Simulation summary

Crystal	Symmetry	Method	Total magnetic moment per atom [μ_B/atom]
YHf$_{2}$GaN	Cmcm	r²SCAN	0.00
La32RuBi15Sb15Te	Pm-3m	r2SCAN+rVV10	0.00